Calculated properties

rev-vdW-DF2 run on H2ZnF4 (C2/m, No. 12) finished: average nearest-neighbor distance at the 2-coordinate Zn site = 1.989 Å